DFT results

- α-tungsten monoboride (I41/amd), (110) surface plane, 5.6 Å slab: SevenNet-0 (machine-learned potential) specific surface energy 2.4 J m⁻²
- Ru (ruthenium metal), (0001) film, approx. thickness 13 Å, Pd instead of the outermost Ru: DFT-PBE work function Φ 5.0 eV
- L1₀-ordered AuAg, (110) surface plane, 8.2 Å slab: DFT-PBE work function Φ 4.6 eV
- MoPI (P63mc), sheet, 3 layers: DFT (LDA) density of electronic states g(E) within roughly 0.2 eV on either side of the Fermi level 0.394 states/eV per atom
- monoclinic W3S4Se2 (Cm): rev-vdW-DF2 m_h* (harmonic average over directions) 0.753 m_e
- rhombohedral Hg3B2O6 (R-3c), sheet, 2 monolayers: DFT (LDA) ionization potential (IP) 6.8 eV
- rhombohedral ordered Sn0.25Si0.25Ge0.5 (R3m), V_Sn^0 defect, 28-atom simulation cell, with respect to the elemental phases: DFT-PBE formation energy E_f 1.8 eV
- hexagonal PtPb (P63/mmc), (11-20) surface plane, 6.5 Å slab: DFT-PBE work function Φ 4.2 eV
- rhombohedral AgSnTeSe (R3m): MACE-MPA-0 (machine-learned potential) elastic constant C44 15.95 GPa, Voigt-Reuss-Hill Poisson ratio ν_VRH 0.346, longitudinal acoustic velocity (polycrystalline average) 3.185 km/s, aggregate shear-wave velocity V_S 1.544 km/s, Θ_D (elastic) 174.2 K
- rhombohedral Mg4InSb (R-3m), N_i^0 defect, 24-atom simulation cell, with respect to the elemental phases: DFT-PBE formation energy E_f -0.5 eV
- ZnSnSb2 (zinc tin antimonide), (001) film, ~14 Å thick: DFT-PBEsol lattice constant a 4.528 angstrom, mean NN distance 2.872 angstrom, height difference Δz between the highest and lowest atoms 13.44 angstrom
- hexagonal K3Sb (potassium antimonide) (P63/mmc): MS2 ΔH_f -0.4 eV/atom; vs experiment: formation enthalpy = -188 kJ/mol (hexagonal DO18, 298 K)
- orthorhombic TiNbO4 (Cmmm), (010) surface plane, 10.1 Å slab: DFT-PBEsol specific surface energy 0.6 J m⁻²
- Cs2CuF6 (Fm-3m), neutral N interstitial, 36-atom cell, from the pure elements: DFT (LDA) (remark: doubtful: it includes the strain energy of another functional's geometry) formation energy E_f -0.1 eV
- ZnGa2Se4 (I-4), under +3% of biaxial strain in the (001) plane: DFT-HSE06 calculated widest band gap in the vicinity of the Fermi level 2.166 eV, calculated HOMO-LUMO gap 2.166 eV; vs experiment: unstrained ZnGa2Se4 (defect chalcopyrite, I-4): band gap = 2.2 eV (298 K, approximate)
- rhombohedral PbSnSTe (R3m), Bi_Te defect, substitution level 1/7: DFT-PBE (remark: doubtful) substitution energy E_sub 1.5 eV